Simulation summary

bare β-Ga2O3 (010) surface, surface Ga atom (bonded to 4 O; 0.7 Å below the adsorbate-free surface's top heavy atom) beside intact adsorbed MoF6, adsorbed at an areal density of 0.73/nm² / r2SCAN ΔSCF on r2SCAN+rVV10 geometries (remark: its lab check passed, but had no case like this; the surface is metastable, as it has a lower form; partly dissociated, with a bond stretched by over 18%; at best metastable, as a reacted form is lower; a bond of the surface opens) / ΔEB(Ga 2p3/2) relative to the substrate line: 0.51 eV / Ga 2p3/2 core-level shift excluding final-state screening, relative to the same line of the substrate: 0.57 eV / final-state relaxation term in BE(Ga 2p3/2) − BE(substrate Ga 2p3/2): -0.06 eV